Simulation summary

[mBEEF] AlAg2H5 [P4/mmm]: volume = 11 Å³/atom
[N12-SX] CrBrI2 [Ama2] (remark: not the ground state): magnetic moment = 0.8 μB/atom
[EAM (force field)] NiMo2W [P4/mmm]: volume = 16 Å³/atom
[PET-OMat-S (machine-learned potential)] Ni3Pt2Co2 [C2/m], uniaxial strain ∥ [010]: +2.4%: volume = 12 Å³/atom